Compound; Symmetry; Case; experimental value; Method; Result
LaRhSi3; I4mm; Pd_Rh defect, with 11.1% palladium; -; DFT (PBEsol); "a 4.248 Å; lattice constant c 9.778 Å; ⟨d⟩ from the doped site to its 5 NNs 2.419 Å; relative variation of the volume per atom 0.239 %"
Ag3In2BiO6; C2/m; -; -; DFT (PBEsol); "a 5.876 Å; b-axis length 10.18 Å; lattice constant c 6.594 Å; crystallographic density Dx 7.568 g cm⁻³; mean nearest-neighbor separation 2.104 Å; lattice parameter β (conventional cell) 107.4 °"
ZnSnO3 (zinc tin trioxide); R32; -; -; DFT (PBE); "a 5.346 Å; lattice constant c 14.42 Å; crystallographic density Dx 6.478 g cm⁻³; mean nearest-neighbor separation 2.056 Å; average distance from Zn to its 3 nearest neighbors 2.050 Å"
WMoS3Se; P3m1; -; -; PBE+D3(BJ); "a 3.179 Å; lattice constant c 24.53 Å"
MoCr2Si6; C222; -; -; DFT (PBE); "a 4.505 Å; b-axis length 7.755 Å; lattice constant c 6.440 Å"
WCuAl4; Cmme; -; -; DFT (PBEsol); "a 5.239 Å; b-axis length 8.778 Å; lattice constant c 8.583 Å"
KMo3Se3; P63/m; -; a = 9.01, c = 4.5 Å; DFT (r2SCAN); "a 9.188 Å; lattice constant c 4.492 Å"
In3Al2As2Sb3; Imm2; -; -; DFT (PBE); "a 4.443 Å; b-axis length 4.446 Å; lattice constant c 31.30 Å; crystallographic density Dx 4.907 g cm⁻³; mean nearest-neighbor separation 2.681 Å; shortest interatomic contact 2.558 Å"
Sn3Si4; R3m; -; -; DFT (PBEsol); "a 4.136 Å; lattice constant c 72.79 Å"
Ti4Nb2C3N3; Pm; W_Ti defect (site 4 of 4), with 12.5% tungsten; -; DFT (PBEsol); "a 5.283 Å; b-axis length 3.047 Å; lattice constant c 7.488 Å; ⟨d⟩ from the doped site to its 6 NNs 2.150 Å; relative variation of the volume per atom 0.276 %"
Ga24SbTe17Se6; P31m; -; -; r2SCAN+D3(BJ); "a 6.941 Å; lattice constant c 33.01 Å"
MgCd3S4; P21/m; -; -; DFT (PBEsol); "a 6.561 Å; b-axis length 3.788 Å; lattice constant c 12.55 Å"
In3GaSe3S; P3m1; Sn_In defect (next to 1 In and 3 S), with 8.33% tin and -2% equibiaxial strain parallel to (0001) in the ordered crystal's frame; -; PBE+D3(BJ); "a 3.842 Å; lattice constant c 16.67 Å; ⟨d⟩ from the doped site to its 4 NNs 2.621 Å; relative variation of the volume per atom 0.053 %"
alpha-quartz silicon(IV) oxide; -; -; a = 4.914, c = 5.405 Å (α-quartz); DFT (r2SCAN); "a 4.920 Å; lattice constant c 5.416 Å"
Al3BP4; Cm; -; -; DFT (PBE); "a 13.86 Å; b-axis length 3.703 Å; lattice constant c 6.487 Å; crystallographic density Dx 2.421 g cm⁻³; mean nearest-neighbor separation 2.195 Å; lattice parameter β (conventional cell) 117.3 °"
Pt3S2Se4; P3m1; Br substituting for Se (site 4 of 4), 6.25% Br; -; PBE+D3(BJ); "a 3.711 Å; lattice constant c 14.39 Å; ⟨d⟩ from the doped site to its 3 NNs 2.616 Å; relative variation of the volume per atom 1.008 %"